InBNP (112̄0) surface in R3m, 8.5-Å-thick slab
functional: DFT-HSE06
electron affinity: 4.3 eV

InGaAl₂P₄ (010) surface in Cm, 5.9-Å-thick slab
functional: HSE06@PBE
electron affinity: 4.8 eV

t-barium tetrafluorostannate, 2D sheet, layer count 2
functional: DFT-PBEsol
electron affinity: 2.3 eV

lautite (CuAsS) in Pnma, (100) surface, 11.3 Å film
functional: DFT-PBE
electron affinity: 4.1 eV

Hf3TiSe8, sheet
functional: DFT-PBE
electron affinity: 5.3 eV

SiS₂ (silicon disulfide) in P2₁/c, 2D sheet, layer count 2
functional: PBE+D3(BJ)
electron affinity: 3.3 eV

ordered WS₀.₅Se₁.₅ in Pmn2₁, 2D sheet, layer count 2
functional: HSE06@PBE
remark: doubtful
electron affinity: 3.7 eV

MgGeN₂ (magnesium germanium nitride) in P3m1, (112̄0) slab, 8.0-Å-thick slab
functional: PBE+D3
electron affinity: 3.9 eV

rock-salt PbSe in Fm-3m, (001) surface, 12.4 Å film
functional: DFT-r2SCAN
electron affinity: 3.3 eV
measured: PbSe (Fm-3m): electron affinity 4.2 eV

MgCdSSe (112̄0) surface in P3m1, 6.3-Å-thick slab
functional: DFT-PBEsol
electron affinity: 3.7 eV

MgZn4S5 in R3m, (11-20) surface, 7.6 Å film
functional: DFT (LDA)
electron affinity: 3.7 eV

orthorhombic zinc monoantimonide (100) surface, 9.4-Å-thick slab
functional: HSE06@PBE
electron affinity: 3.8 eV